{"formula": "N dangling bond (backed by two Si) with O in place of the N near the interface of nitrided SiO2 on Si(110)", "case": "0.2 Å into the Si from interface 2", "xc": "DFT-HSE06", "remark": "one site in one model; the defect moves or rebonds away from this site; not checked against measurements", "ΔE_pass vs. O2 and N2 molecules, Fermi level at the Si midgap (exothermic < 0) [eV]": -3.59}